Simulation summary

Within r2SCAN+rVV10, a Hf atom (in C9H23HfN3; bonded to 3 N, and to 2 O of the surface) of the adsorbed product of the step O-Hf(NEtMe)3* + H → O-Hf(NEtMe)2(NMeCHMe)* + H2 (earlier: Hf(NEtMe)4 binds at O-H and loses NEtMe as HNEtMe) on OH-terminated α-cristobalite SiO2(101) bearing 4.9 single Si–OH groups per square nanometer (adsorption density 0.61 nm⁻²) (remark: the product may have lower forms) is found to have a Hf-N bond length (min) of 2.02 Å, a d_max(Hf–N) of 2.11 Å, a minimum Hf–O bond distance to the substrate of 1.99 Å, a longest Hf–O(surf) bond length of 2.53 Å and a height above the topmost non-hydrogen atom of the adsorbate-free surface of 1.4 Å.